Calculated properties

compound & space group & method & result \\
\hline
BaY2Bi2O & P4/mmm & HSE06 with spin-orbit coupling & HSE06 band gap including spin–orbit coupling 0.00 eV \\
ZnHfRuO6 & P-421m & DFT (r2SCAN) & average volume per atom 11.5 A^3/atom \\
Al3O4 & C2/c & DFT (r2SCAN) & E_f -3.01 eV per atom \\
Li3Nb3Mo4B20 & Immm & DFT (r2SCAN) & computed bandgap 0.00 eV \\
CuCF6 & C2/m & r2SCAN+rVV10 & maximum magnetic moment on an individual atom 0.75 Bohr magnetons; net magnetization 0.00 T; energy of the lowest non-ferromagnetic order relative to the ferromagnetic state -2 meV per magnetic atom \\
Bi3SbTe6 & R-3m & r2SCAN+rVV10 & average volume per atom 34.4 A^3/atom \\
Fe3H & P4/nmm & DFT (r2SCAN) & net magnetic moment μ 1.95 μB/atom \\
Ni2PtO4 & P4122 & r2SCAN+U & volumetric mass density 8.16 g/cm³; ΔE vs. competing phases 30 meV atom⁻¹ \\